Computed values

cubic SnCs2I6 [Fm-3m], [001] axis strained uniaxially by -1%
functional: GGA-PBEsol
strain energy: 0.069 meV atom⁻¹
stress along the uniaxial loading direction (positive for tension): -0.071 GPa

rhombohedral MoSeTe [R3m], ε_biax = -1.2% in the (0001) plane
functional: PBE+D3(BJ)
strain energy: 3.900 meV atom⁻¹
⟨σ∥⟩ (tension positive): -2.295 GPa

monoclinic InSc4YN6 [Cm], uniaxial ε_[010] = -4.5%, ε⊥ = 0
functional: PET-OMAD-S+D3(BJ) (machine-learned potential)
strain energy: 32.91 meV atom⁻¹
stress along the uniaxial loading direction (positive for tension): -21.95 GPa

hexagonal SnSiC2 [P63mc], [0001] axis strained uniaxially by -0.5%
functional: B3LYP
remark: doubtful: it includes the strain energy of another functional's geometry
strain energy: 0.546 meV atom⁻¹

InGa3N3Sb [P3m1], -2.4% biaxial strain in the (0001) plane, other dimensions held
functional: GFN1-xTB (tight binding)
strain energy: 13.42 meV atom⁻¹
⟨σ∥⟩ (tension positive): -6.360 GPa

Sc4InN5 [I4/mmm], +1% uniaxial strain along [110]
functional: GGA-PBEsol
strain energy: 1.084 meV atom⁻¹
stress along the uniaxial loading direction (positive for tension): 3.144 GPa

wurtzite GaSb [P63mc], -1% biaxial strain in the (0001) plane
functional: GGA-PBEsol
strain energy: 2.323 meV atom⁻¹
⟨σ∥⟩ (tension positive): -1.265 GPa

cubic Cs2IBr [Fm-3m], ε_biax = -0.8% in the (001) plane
functional: GGA-PBE
strain energy: 0.510 meV atom⁻¹
⟨σ∥⟩ (tension positive): -0.216 GPa